Calculated properties

## ordered CuGaTe0.5Se1.5 (C2)
DFT (r2SCAN) results
modulus of the gallium nuclear quadrupole coupling e²Qq/h: 2.53 MHz
highest pure quadrupole resonance frequency of gallium: 1.41 MHz
EFG V_zz (Te): -28.7 ×10²¹ V/m²
(V_xx − V_yy)/V_zz at the Te site: 0.71

## Ir2ZnGa (P4/mmm)
DFT (r2SCAN) results
calculated energy gap including spin-orbit interaction: 0.00 eV

## TlSb3F18 (P-3)
r²SCAN+rVV10 results
⟨q_Bader⟩(Tl): 2.06 e
⟨q_Bader⟩(Sb): 3.39 e
⟨q_Bader⟩(F): -0.68 e

## La4FeBi2 (I4/mmm)
r²SCAN+rVV10 results
absorption cross section per particle volume (C_abs/V) for a small sphere immersed in water, 400 to 700 nm: 13 μm²/μm³
absorption cross section per particle volume (C_abs/V) for a small sphere immersed in water, 700 to 1350 nm: 7.1 μm²/μm³

## Ca3Hf2ZrN6 (C2/m)
DFT (r2SCAN) results
avg. Bader vol. (Ca): 11.5 Å^3
avg. Bader vol. (Hf): 10.8 Å^3
avg. Bader vol. (Zr): 10.8 Å^3
avg. Bader vol. (N): 15.0 Å^3

## CsCoRuCl6 (C2)
r²SCAN+U+rVV10 results
site-averaged Co spin moment (incl. induced contributions): 3 μB
site-averaged Ru spin moment (incl. induced contributions): 1 μB

## Sr8NiAu2 (C2/m)
DFT (r2SCAN) results
Ni 3d orbital occupancy per atom: 9.2
mean energy of the filled nickel 3d states measured from the Fermi level: -1.47 eV
Au 5d orbital occupancy per atom: 9.9
mean energy of the filled gold 5d states measured from the Fermi level: -4.80 eV

## Rb3TlW2S8 (P-3m1)
r²SCAN+rVV10 results
avg. Bader vol. (Rb): 30.5 Å^3
avg. Bader vol. (Tl): 28.6 Å^3
avg. Bader vol. (W): 15.3 Å^3
avg. Bader vol. (S): 36.0 Å^3

## Mg14CuBi (P-6m2)
DFT (r2SCAN) results
worst-axis resistivity scaling figure of merit ρ_0 × λ: 18.0 ×10⁻¹⁶ Ω m²

## tetragonal Ruddlesden-Popper Sr3Hf2O7
r²SCAN shifted to the HSE06 gap results
E_onset (direct absorption, α = 1/μm): 5.97 eV
calculated onset energy in excess of the band gap E_g: 0.70 eV
E_onset (direct absorption, α = 10/μm): 6.18 eV
α at 589 nm (direct transitions only): 0.00 per μm
ideal solar cell efficiency for a 0.5 μm thick absorber with direct absorption only: 0.0 %

## Y4TiSi2O9F6 (Cmcm)
r²SCAN + spin-orbit coupling results
SOC-induced valence-band spin splitting: 0.00 meV
coefficient α of the SOC-induced valence-band spin splitting: 0.00 eV Å
conduction-band spin splitting: 0.00 meV
CB spin-splitting coefficient α: 0.00 eV Å

## C14H12Br4Hg2N4 (P-1)
r²SCAN+rVV10 results
⟨q_Bader⟩(Hg): 0.77 e
⟨q_Bader⟩(C): 0.15 e
⟨q_Bader⟩(N): -0.73 e
⟨q_Bader⟩(H): 0.08 e
⟨q_Bader⟩(Br): -0.42 e